Simulation summary

formula & symmetry & case & functional & remark & result \\
\hline
Si(001)–Si$_4$O$_5$N$_2$ interface & - & O atom (bonded to 2 Si at 1.62 to 1.65 Å with an angle of 168°; 4.4 Å from the defect's centre; 0.5 Å into the amorphous Si4O5N2 from the interface) at an O vacancy with added H (charge 0; spin moment 1 μB; 0.3 Å into the amorphous Si4O5N2 from the interface) in a stack & r²SCAN ΔSCF on HSE06 geometries & atoms' shifts narrowly missed their lab check; one small model of the interface; the mean of any spin-split line & O 1s core-level shift with respect to the mean binding energy in the interior of a-Si$_4$O$_5$N$_2$ without the defect -0.82 eV \\
bare α-quartz SiO2(0001), closed by siloxane bridges & - & reaction Sn(NMe2)4 → Sn(NMe2)3* + NMe2* (dissociative adsorption), periodic surface cell, 1.44 nm² & r²SCAN+rVV10 & this method missed its lab check on barriers; another bond may react more easily; may be largely strain & barrier for the reverse reaction 0.02 eV \\
C in an interstitial site at the Σ5 (210)[001] symmetric tilt grain boundary of fcc Cu & - & GB doped with 1 C per 0.14 nm², tension along z (GB normal) at 0 K, ε$_{xx}$ = ε$_{yy}$ = 0, 30-site bicrystal, min. width 3.6 Å, inter-GB distance 12 Å, ε$_{zz}$ referred to the undoped bicrystal length, σ$_{zz}$ > 0 for tension & PBEsol & not fully relaxed & axial stress at an applied strain of 26.25% 15.0 GPa; axial stress at an applied strain of 27% 15.4 GPa \\
aqueous [Ce(C2H7O7P2)(H2O)6]²⁺ & - & square antiprismatic, doublet, ligand bound by 2 phosphoryl O, protonated at alcohol O and phosphoryl O ×3; ligand, in any protonation state: 1-hydroxyethane-1,1-diphosphonate & B3LYP-D4/C-PCM with no outer waters & - & largest harmonic vibrational wave number ν̃ 3838 cm⁻¹ \\
the aqueous cleavage of the Ga-Sb bond of Ga(OH)2(H2O)-SbH2 (a cluster model of GaSb) by HBr & - & 3 further explicit waters, etchant at 1 mol/L, its parts already together, a path on which the metal first binds the new group & LC-ωPBE-D3(BJ)/SMD//B3LYP-D4 & this method missed its lab check; includes the metal's uptake of water; the metal may hold too few waters & Gibbs energy ΔG of the post-reactive complex relative to the reactants at infinite separation (25 °C) -27.8 kJ mol⁻¹ \\
S_O near the interface of monolayer MoS$_2$ capped with amorphous Al$_2$O$_3$ & - & 6.6 Å into the amorphous Al2O3 from interface 1, at a site bonded to 3 Al, Fermi level at the VBM of monolayer MoS2, against orthorhombic S8 and O2 molecules & r²SCAN+rVV10 & one site in one model; includes a wider rearrangement of the stack; not checked against measurements & defect formation energy E$_f$ for q = +2 3.32 eV \\
the reaction MoO2I2* → MoOI2* + O* on Mo(110) precovered with 14.3 Al per nm² & - & 1.12 nm² cell & rev-vdW-DF2 & - & d(Mo–O) at the transition state for the bond being cleaved 3.50 Å; abs(ν$_{imag}$) at the TS, rigid slab 231 cm⁻¹; transition-state net Bader charge of the adsorbate -4.34 e; ZPVE correction to the forward barrier height -0.02 eV \\
exit-channel complex of the gas-phase Hf(CH$_3$)$_3$F + Al(CH$_3$)$_3$ → Hf(CH$_3$)$_4$ + Al(CH$_3$)$_2$F ligand exchange & - & multiplicity = 1 & ωB97X-D3(BJ) & - & S − ΣS(free reactants) at 298 K, 1 bar -191.9 J/(mol K); overall charge on the first reactant's atoms by Hirshfeld (stockholder) partitioning 0.01 e \\
MFM capacitor at V = 0 (film: Pca21 HfO$_2$ (001), both electrodes: Mo (110)) & - & 8 cation planes thick, bcc Mo strained to fit the film, abrupt single-domain model, polarization counted from cubic fluorite, with 1 O added for each outermost cation at its top interface, polarized away from the top interface, planes counted from the interface that the polarization points away from & r²SCAN+rVV10 & not checked against measurements & average atoms-in-molecules (AIM) charge per cation in cation layer 1 2.64 e; average atoms-in-molecules (AIM) charge per cation in cation layer 2 2.66 e; average atoms-in-molecules (AIM) charge per cation in cation layer 3 2.66 e; average atoms-in-molecules (AIM) charge per cation in cation layer 4 2.66 e; average atoms-in-molecules (AIM) charge per cation in cation layer 5 2.66 e; average atoms-in-molecules (AIM) charge per cation in cation layer 6 2.66 e \\
sphalerite (ZnS) & - & Ge-on-Zn substitution, q = 0 & r²SCAN & such values missed their lab check, which had only other elements & mean S 2p BE shift vs. defect-free bulk in the initial-state approximation (3 atoms 2.6 Å from the defect centre, lower-valued of 2 groups at this distance) -0.14 eV; S 2p BE shift vs. defect-free bulk in the initial-state approximation (single atom 2.6 Å from the defect centre, higher-valued of 2 environments at this distance) -0.09 eV; ΔE$_B$(Zn 2p) relative to the perfect crystal (initial state, mean of 11 atoms 3.9 Å from the defect centre) 0.01 eV; ΔE$_B$(S 2p) relative to the perfect crystal (initial state, mean of 4 atoms 4.5 Å from the defect centre) 0.03 eV \\
4H-SiC & - & Ti-As pair (Ti$_\text{Si}$–As$_\text{Si}$), 4H polytype, charge 0, spin 1/2, on the hexagonal site of Si and the quasi-cubic site of Si, about Cs symmetry, nucleus: Si with 4 C at 1.85 to 1.91 Å, 2.96 Å from the atom with the most spin, mean of 2 alike & PBEsol on HSE06 geometries & the isotropic part lacks core polarization & ²⁹Si a$_{iso}$ -14.5 MHz; A$_{dip}$(²⁹Si) (A∥ = A$_{iso}$ + 2A_dip) -0.62 MHz \\
a single Cu adatom on Al(111) with Ga in a quarter of its top layer & - & - & transition-state theory on RPBE with r²SCAN+rVV10's prefactor & not checked against measurements; the adatom is metastable, as it's lower once it enters or rearranges the surface; the added element's arrangement is assumed; only a scale, as the barrier is under 3 kT & adatom hop rate per path along the easy diffusion direction at 400 °C 2.2e+11 s⁻¹ \\
bare Ru(0001) slab & - & surface Ru atom (bonded to 9 Ru, and to Ru of the adsorbate; level with the adsorbate-free surface's top heavy atom; one of 3 alike) beside the adsorbed product of the step Ru(EtCp)2 → Ru(EtCp)* + EtCp*, θ = 0.99 nm⁻² & PBEsol ΔSCF on r²SCAN+rVV10 geometries & its lab check passed, but had no case like this; the product may have lower forms & Ru 3d5/2 core-level binding energy relative to E$_F$ (calibrated against one experimental peak) 279.83 eV; XPS chemical shift of Ru 3d5/2 from the substrate component -0.16 eV \\
InGaZnO$_4$ (R3m) with [Pb_Zn] = 7.7×10²⁰ cm⁻³ (6.25% of all Zn sites) & - & periodically doped crystal, Ga and Zn segregated by layer, neutral dopants in a C$_s$ configuration, cell held at the pristine r2SCAN size and shape, no spin-orbit interaction & LAK on r²SCAN geometries & not checked against measurements & calculated centroid of the Pb s-derived gap state above the VBM 1.25 eV; calculated bottom of the Pb s level in the gap, above the valence band edge 1.22 eV; calculated top of the in-gap Pb s band above the valence band maximum 1.28 eV; occupation fraction of the Pb s-derived gap state 100 %; percentage of the Pb s defect level within the gap projected onto Pb 28 % \\
a free-standing (101) film of 6 cation layers cut from tetragonal (P42/nmc) HfO2 & - & indexed on a 3.6 × 3.6 × 5.2 Å cell, with 2 H2O taken up on each face, doped with 2 La for Hf and 1 O vacancy per 45 Å² cell, dopants in the outermost cation layer at the face with the lower vacuum level before doping & r²SCAN on r²SCAN+rVV10 geometries & not checked against measurements; includes the doped film's leaving its phase; includes a lasting rearrangement of the host; sensitive to the arrangement of H & vacuum-level step of the doped film minus that of the undoped film (each as the originally higher-level face minus the other) 2.40 eV \\
α-Al2O3 & R-3c & Mn on Al's site, charge -1, spin 5/2, about C3 symmetry, nucleus: Mn with 6 O at 1.99 to 2.21 Å, part of the defect and with the most spin & r²SCAN on HSE06 geometries & not checked against measurements & manganese-55 quadrupolar coupling constant 33.2 MHz \\